Calculations on the (001) surface of TiTa3C4 in I4/mmm with r²SCAN yield a surface energy of 1.7 J/m².
Calculations on the (10-10) SrIn2Bi2 surface in No. 194 with r2SCAN+rVV10 yield a surface energy of 0.6 J/m².